Calculations on Sc2Co3Ni (R-3m) with DFT (r2SCAN) yield a Sc local moment of -0.33 μB and a Co local moment of 1.56 μB.